Simulation summary

PBEsol on r2SCAN+rVV10 geometries gives the Pt(001)/P4mm-PbTiO3(001)/Pt(001) junction in short circuit (17 cation planes thick, ending in TiO2, fcc Pt strained to fit the film, abrupt single-domain model, with Zr in place of all the outermost cations at its top interface, at the bottom electrode) (remark: the same calculation in r2SCAN+rVV10 missed its lab check; a band edge is near the Fermi level in r2SCAN+rVV10, so carriers may spill into the film; includes any change in the interface's bonding) a ΔφBn on switching P from pointing toward the electrode to pointing away from it of 0.50 eV.

r2SCAN+rVV10 predicts that the Mo/o-Hf0.5Zr0.5O2/Mo stack in short circuit ((001)-oriented Pca2_1 film, (111)-oriented metal) (thickness 8 cation planes, chemically ordered alloy, bcc-Mo strained in plane to the ferroelectric, atomically sharp interfaces, monodomain, polarization with respect to the cubic fluorite phase) (remark: this method missed its lab check; the electrode is strained by up to 6.3%; an electrode reconstructed; includes any change in the interface's bonding) has a ΔφBn on switching P from pointing toward the electrode to pointing away from it of -0.79 eV, an electron barrier for polarization away from the electrode minus that for polarization toward it, with the difference scaled to a thick film of -0.65 eV and a λ_eff of -0.052 Å.